Computed values

[r2SCAN on HSE06 geometries] aluminum nitride, titanium–oxygen defect pair (Ti_Al–O_N), charge 0, spin 1, about Cs symmetry, nucleus: Al with 4 N at 1.85 to 1.90 Å, 3.19 Å from the atom with the most spin (remark: the isotropic part lacks core polarization): ²⁷Al isotropic hyperfine coupling constant = 3.94 MHz, ²⁷Al anisotropic hyperfine constant b (A∥ = a + 2b) = -0.41 MHz